{"formula": "NaLi2MoF6", "sg": "R-3, No. 148", "case": "+1.5% [0001] uniaxial strain", "xc": "PBEsol+DMFT", "largest persistent d-electron local moment in the paramagnet [μB]": 2.879, "maximum short-time (τ = 0) d-shell moment [μB]": 2.970}
{"formula": "wolframite-type ScNbO4", "xc": "PBEsol+DMFT", "largest persistent d-electron local moment in the paramagnet [μB]": 0.014, "maximum short-time (τ = 0) d-shell moment [μB]": 1.352}
{"formula": "MgTiIrAl", "sg": "F-43m, No. 216", "case": "+0.8% (001) biaxial strain", "xc": "PBEsol+DMFT", "largest persistent d-electron local moment in the paramagnet [μB]": 0.000, "maximum short-time (τ = 0) d-shell moment [μB]": 1.637}
{"formula": "LaScNi2Sn2", "sg": "P-3m1", "xc": "PBEsol+DMFT", "largest persistent d-electron local moment in the paramagnet [μB]": 0.056, "maximum short-time (τ = 0) d-shell moment [μB]": 0.988, "mass enhancement m*/m": 1.192}
{"formula": "MoGeO2", "sg": "R-3m, No. 166", "case": "-2% [11-20] uniaxial strain", "xc": "PBEsol+DMFT", "largest persistent d-electron local moment in the paramagnet [μB]": 0.101, "maximum short-time (τ = 0) d-shell moment [μB]": 1.631, "mass enhancement m*/m": 1.122}
{"formula": "TiSiO4", "sg": "I-4, No. 82", "case": "+1.5% (001) biaxial strain", "xc": "PBEsol+DMFT", "largest persistent d-electron local moment in the paramagnet [μB]": 0.046, "maximum short-time (τ = 0) d-shell moment [μB]": 1.200}
{"formula": "B11 TiAg", "sg": "P4/nmm", "case": "+0.8% uniaxial strain along [110]", "xc": "PBEsol+DMFT", "largest persistent d-electron local moment in the paramagnet [μB]": 0.071, "maximum short-time (τ = 0) d-shell moment [μB]": 1.673, "mass enhancement m*/m": 1.130}
{"formula": "Hf2FeZn3", "sg": "R-3m, No. 166", "xc": "PBEsol+DMFT", "largest persistent d-electron local moment in the paramagnet [μB]": 0.605, "maximum short-time (τ = 0) d-shell moment [μB]": 1.895, "mass enhancement m*/m": 1.258}
{"formula": "D019 Fe3Sn", "sg": "P63/mmc", "case": "+5.4% shear strain between [11-20] and [0001]", "xc": "PBEsol+DMFT", "largest persistent d-electron local moment in the paramagnet [μB]": 1.911, "maximum short-time (τ = 0) d-shell moment [μB]": 2.397}
{"formula": "Hf5TiS6", "sg": "P-62m, No. 189", "case": "+1% (0001) biaxial strain", "xc": "PBEsol+DMFT", "largest persistent d-electron local moment in the paramagnet [μB]": 0.000, "maximum short-time (τ = 0) d-shell moment [μB]": 1.577, "mass enhancement m*/m": 1.042}
{"formula": "Ti3InN", "sg": "Pm-3m", "xc": "PBEsol+DMFT", "largest persistent d-electron local moment in the paramagnet [μB]": 0.270, "maximum short-time (τ = 0) d-shell moment [μB]": 1.624, "mass enhancement m*/m": 1.345}
{"formula": "WRhAl", "sg": "P3112, No. 151", "xc": "PBEsol+DMFT", "largest persistent d-electron local moment in the paramagnet [μB]": 0.036, "maximum short-time (τ = 0) d-shell moment [μB]": 1.232, "mass enhancement m*/m": 1.033}
{"formula": "CoGe2", "sg": "Fm-3m", "xc": "PBEsol+DMFT", "largest persistent d-electron local moment in the paramagnet [μB]": 0.075, "maximum short-time (τ = 0) d-shell moment [μB]": 1.332, "mass enhancement m*/m": 1.182}
{"formula": "MgTiCu2Ga2", "sg": "P-3m1, No. 164", "xc": "PBEsol+DMFT", "largest persistent d-electron local moment in the paramagnet [μB]": 0.126, "maximum short-time (τ = 0) d-shell moment [μB]": 1.666, "mass enhancement m*/m": 1.120}
{"formula": "TiAlC2", "sg": "P4/mmm, No. 123", "case": "lattice parameters set to HfAlC2 values", "xc": "PBEsol+DMFT", "largest persistent d-electron local moment in the paramagnet [μB]": 0.000, "maximum short-time (τ = 0) d-shell moment [μB]": 1.448, "mass enhancement m*/m": 1.019}
{"formula": "Ti3ZnGa3Ge2", "sg": "P-62m", "case": "on the lattice of Sc3ZnGa3Ge2", "xc": "PBEsol+DMFT", "largest persistent d-electron local moment in the paramagnet [μB]": 0.304, "maximum short-time (τ = 0) d-shell moment [μB]": 1.712, "mass enhancement m*/m": 1.302}
{"formula": "Hf2Nb2C3N", "sg": "Pmmm, No. 47", "xc": "PBEsol+DMFT", "largest persistent d-electron local moment in the paramagnet [μB]": 0.057, "maximum short-time (τ = 0) d-shell moment [μB]": 1.643, "mass enhancement m*/m": 1.045}
{"formula": "Fe3MgSn2", "sg": "P6/mmm, No. 191", "xc": "PBEsol+DMFT", "largest persistent d-electron local moment in the paramagnet [μB]": 1.607, "maximum short-time (τ = 0) d-shell moment [μB]": 2.181, "mass enhancement m*/m": 4.200}
{"formula": "Sr2TiRuO6", "sg": "I4/m, No. 87", "xc": "PBEsol+DMFT", "largest persistent d-electron local moment in the paramagnet [μB]": 1.548, "maximum short-time (τ = 0) d-shell moment [μB]": 1.986}
{"formula": "CoNi7", "sg": "Cmmm, No. 65", "xc": "PBEsol+DMFT", "largest persistent d-electron local moment in the paramagnet [μB]": 1.424, "maximum short-time (τ = 0) d-shell moment [μB]": 1.805, "mass enhancement m*/m": 2.669}
{"formula": "IrCo4", "sg": "R-3m, No. 166", "xc": "PBEsol+DMFT", "largest persistent d-electron local moment in the paramagnet [μB]": 0.914, "maximum short-time (τ = 0) d-shell moment [μB]": 1.674, "mass enhancement m*/m": 2.244}
{"formula": "FeCo3Cu2", "sg": "P2/m, No. 10", "xc": "PBEsol+DMFT", "largest persistent d-electron local moment in the paramagnet [μB]": 1.841, "maximum short-time (τ = 0) d-shell moment [μB]": 2.375}
{"formula": "MoCdInF6", "sg": "P312, No. 149", "xc": "PBEsol+DMFT", "largest persistent d-electron local moment in the paramagnet [μB]": 2.874, "maximum short-time (τ = 0) d-shell moment [μB]": 2.969}
{"formula": "ReNi2", "sg": "Cmcm, No. 63", "xc": "PBEsol+DMFT", "largest persistent d-electron local moment in the paramagnet [μB]": 0.051, "maximum short-time (τ = 0) d-shell moment [μB]": 1.052, "mass enhancement m*/m": 1.214}
{"formula": "Sc3Rh3Ge2Si", "sg": "P-62m, No. 189", "xc": "PBEsol+DMFT", "largest persistent d-electron local moment in the paramagnet [μB]": 0.058, "maximum short-time (τ = 0) d-shell moment [μB]": 1.203, "mass enhancement m*/m": 1.057}
{"formula": "L12 TiCo3", "sg": "Pm-3m, No. 221", "case": "+1.5% (001) biaxial strain", "xc": "PBEsol+DMFT", "largest persistent d-electron local moment in the paramagnet [μB]": 0.456, "maximum short-time (τ = 0) d-shell moment [μB]": 1.617, "mass enhancement m*/m": 1.713}
{"formula": "Nb2VRh", "sg": "P4/mmm, No. 123", "xc": "PBEsol+DMFT", "largest persistent d-electron local moment in the paramagnet [μB]": 0.234, "maximum short-time (τ = 0) d-shell moment [μB]": 1.823, "mass enhancement m*/m": 1.196}
{"formula": "Hf2MnNi", "sg": "Immm, No. 71", "xc": "PBEsol+DMFT", "largest persistent d-electron local moment in the paramagnet [μB]": 0.238, "maximum short-time (τ = 0) d-shell moment [μB]": 1.835, "mass enhancement m*/m": 1.273}
{"formula": "TaNbPt2S6Se2", "sg": "Cm, No. 8", "xc": "PBEsol+DMFT", "largest persistent d-electron local moment in the paramagnet [μB]": 0.194, "maximum short-time (τ = 0) d-shell moment [μB]": 1.677, "mass enhancement m*/m": 1.053}
{"formula": "CrB3", "sg": "R-3m, No. 166", "xc": "PBEsol+DMFT", "largest persistent d-electron local moment in the paramagnet [μB]": 0.050, "maximum short-time (τ = 0) d-shell moment [μB]": 1.848, "mass enhancement m*/m": 1.160}
{"formula": "Zr2ReRh", "sg": "P4/mmm", "xc": "PBEsol+DMFT", "largest persistent d-electron local moment in the paramagnet [μB]": 0.000, "maximum short-time (τ = 0) d-shell moment [μB]": 1.211, "mass enhancement m*/m": 1.036}
{"formula": "BaTiN2", "sg": "P4/nmm, No. 129", "case": "lattice parameters set to BaHfN2 values", "xc": "PBEsol+DMFT", "largest persistent d-electron local moment in the paramagnet [μB]": 0.015, "maximum short-time (τ = 0) d-shell moment [μB]": 1.384}